C8H8BF2LiN2O4 (space group P21/m), (010) face, terminated by N (out of ON), with C, 2 H, C, C, 2 H, 2 H, C, C, 2 H, C, ON, O, C, LiBF2, C, O, ON, C, 2 H, C, C, 2 H, 2 H, C, C, 2 H, C, ON and O beneath, from the bulk band edges / r2SCAN+rVV10 / conduction band minimum below the vacuum level: 3.54 eV